Task: estimate the DFT (PBE) result for InTaSe₄ (P2/m, #10).
Answer: density of electronic states g(E) within roughly 0.2 eV on either side of the Fermi level 0.231 states/eV per atom